Q: What does r2SCAN give for TiCrAs2 in P-3m1?
A: The logarithmic derivative of the magnetic moment with respect to volume is 0.87 and the bulk modulus −V(∂P/∂V) is 106 GPa.

Task: estimate the r2SCAN result for α-copper indium diselenide.
Answer: solar absorptance αs (opaque) 71 %, VLT (10 nm film) 52 %, spectral width of the hyperbolic regime 0.00 eV and interband ε2 averaged over 800–2500 nm 3.1